HSE06 gives a Na vacancy in Th2NaK3O6 (C2/c) (remark: further charges may be stable) a (0/-) level relative to the valence band maximum of 0.61 eV and a (0/-) level's depth below the conduction band minimum of 4.66 eV.

r2SCAN with HSE06 band edges predicts that a Ga-on-Sr antisite defect in GaSr3N3 (P6_3/m) (remark: further charges may be stable) has a no. of unpaired e⁻ (charge +1) of 0.00 and a no. of unpaired e⁻ (charge 0) of 1.

r2SCAN with HSE06 band edges predicts that Tb on Y's site in Rb2TbYO4 (P-3m1) (in the growth that favours it most) has a formation energy ΔE_f with the Fermi level at the center of the bandgap of 0.02 eV.

r2SCAN+rVV10 predicts that the Bi2MgBa2 (100) surface (Cmc2_1) (outermost layer Bi2MgBa2, subsurface Bi2MgBa2) has an outward shift δz of outer Mg atoms with respect to mid-slab of -0.08 Å.

r2SCAN+U gives the NiSnS2O8 (100) surface (C2/m) (outermost layer half a layer of O, subsurface O) an outward shift δz of outer O atoms with respect to mid-slab of 0.05 Å.

r2SCAN with HSE06 band edges predicts that a N-on-S substitution in Ho3TbS6 (P2_1/m) (2e (0.4, 0.25, 0.56), under optimal growth conditions for forming this defect) (remark: further charges may be stable) has a formation energy ΔE_f with the Fermi level at the center of the bandgap of 1.33 eV.

HSE06 gives C on Si's site next to O on C's site in 4H-SiC (P63mc) an E_bind (Fermi level at the valence band maximum, energy cost of separating the pair) of 1.47 eV, an E_bind (Fermi level in the middle of the gap, energy cost of separating the pair) of 1.74 eV, an E_bind (Fermi level at the conduction band minimum, energy cost of separating the pair) of 2.10 eV and an E_bind (neutral pair from neutral constituents, energy cost of separating the pair) of 2.10 eV.

HSE06 predicts that the Li2Cs2GeO4 (101) surface (P-1) (outermost layer Li, subsurface 2 Cs, from the bulk band edges) has an ionization potential of 4.48 eV.